DFT results

1. trigonal HfZrTiSe6 (P312), under 0.5 GPa pressure: BEEF-vdW average volume per atom 25.5 A^3/atom